Calculated properties

DFT (r2SCAN) run on BaSbO3 [C2/m] (remark: doubtful) finished: hole effective mass (harmonic mean over directions) = 0.603 mₑ
DFT (PBEsol) run on Zn₄S₂TeSe [I4̄, no. 82], 1 + 1 superlattice finished: hole effective mass (harmonic mean over directions) = 0.305 mₑ
TM run on MgAlGaSe₄ [P2, no. 3], 2 + 2 superlattice (remark: doubtful) finished: hole effective mass (harmonic mean over directions) = 1.078 mₑ
DFT (PBEsol) run on SrMgPH [P6̄m2, no. 187] finished: hole effective mass (harmonic mean over directions) = 0.360 mₑ, Voigt–Reuss–Hill shear modulus = 35.75 GPa, polycrystalline Young's modulus (Hill) = 88.29 GPa, highest Gamma-point phonon wavenumber of the calculated cell = 863.2 cm-1, νH = 0.235, longitudinal sound speed in the polycrystalline material = 5.570 km s⁻¹
DFT (PBEsol) run on MgYCuAsP [P3m1, no. 156], 1 + 1 superlattice (remark: doubtful: the gap is so narrow that the bands may be inverted) finished: hole effective mass (harmonic mean over directions) = 0.302 mₑ
DFT (r2SCAN) run on Yb₄Bi₂O [I4/mmm, no. 139] finished: hole effective mass (harmonic mean over directions) = 0.167 mₑ
EV93 run on BeHgGe₂As₄ [I4̄, no. 82] finished: hole effective mass (harmonic mean over directions) = 0.095 mₑ
DFT (LDA) run on B2AsP [P-4m2], 3 + 3 superlattice finished: hole effective mass (harmonic mean over directions) = 0.265 mₑ, median optical transition energy = 5.824 eV
SCAN run on NaCuMnTe₂ [P3m1, no. 156] finished: hole effective mass (harmonic mean over directions) = 0.302 mₑ, maximum atom-resolved spin moment = 4.271 Bohr magnetons
hybrid DFT (HSE06) run on zircon-type gadolinium vanadate (remark: doubtful) finished: hole effective mass (harmonic mean over directions) = 4.372 mₑ
DFT (PBEsol) run on Cu2AlGaO4 [P2/c], 2 + 2 superlattice (remark: doubtful) finished: hole effective mass (harmonic mean over directions) = 1.050 mₑ
hybrid DFT (HSE06) run on MgZnSe₂ [Cmmm, no. 65], 1 + 1 superlattice finished: hole effective mass (harmonic mean over directions) = 0.653 mₑ
DFT (r2SCAN) run on Ga4Se3STe2 [Cm] finished: hole effective mass (harmonic mean over directions) = 0.502 mₑ
DFT (PBEsol) run on Cs3RbSn4Sb4 [Cm] finished: hole effective mass (harmonic mean over directions) = 0.206 mₑ
DFT (r2SCAN) run on AlGaSe3 [Pmm2], 1 + 1 superlattice finished: hole effective mass (harmonic mean over directions) = 0.832 mₑ
DFT (r2SCAN) run on wolframite-type scandium niobate (remark: doubtful) finished: hole effective mass (harmonic mean over directions) = 2.645 mₑ
DFT (PBEsol) run on BaSrIn2Sn2H2 [Pc], 2 + 2 superlattice finished: hole effective mass (harmonic mean over directions) = 0.086 mₑ
DFT (r2SCAN) run on BaCaSTe [P21/m] finished: hole effective mass (harmonic mean over directions) = 0.507 mₑ
DFT (r2SCAN) run on Ba₄CuAuAs₂ [P4/mmm, no. 123], 1 + 1 superlattice finished: hole effective mass (harmonic mean over directions) = 0.210 mₑ
DFT (r2SCAN) run on Pb2SeS [P-3m1], 3 + 3 superlattice (remark: doubtful) finished: hole effective mass (harmonic mean over directions) = 0.149 mₑ
DFT (PBEsol) run on Ba₂SrMgSe₂S₂ [Pm, no. 6], 3 + 3 superlattice finished: hole effective mass (harmonic mean over directions) = 0.526 mₑ
PBEsol+D3(BJ) run on CdSiN₂ [I4̄2d, no. 122] finished: hole effective mass (harmonic mean over directions) = 0.995 mₑ
DFT (PBEsol) run on SiGeO4 [I-4], 3 + 3 superlattice (remark: doubtful) finished: hole effective mass (harmonic mean over directions) = 5.402 mₑ
DFT (PBEsol) run on BaHOCl [P6₃mc, no. 186] (remark: doubtful) finished: hole effective mass (harmonic mean over directions) = 3.347 mₑ